Calculated properties

Task: estimate the rev-vdW-DF2 result for hexagonal MoReTe$_{4}$ (P$\bar{6}$m2, #187) (under an applied pressure of 3 GPa) (remark: doubtful).
Answer: magnetic moment per atom 0.01 μB/atom

Q: What does DFT-LDA give for CaHf2O5 (Cmcm) (-0.75% biaxial strain in the (001) plane) (remark: doubtful)?
A: The hole eff. mass (directional harmonic avg.) is 1.567 m0.